{"formula": "Ge4Te3S", "sg": "P2/c", "xc": "the study of doping limits (r2SCAN+rVV10, against HSE06's band edges)", "n-type doping limit below the CBM [eV]": 0.725, "E_F − E_V at the p-type doping limit [eV]": -0.62}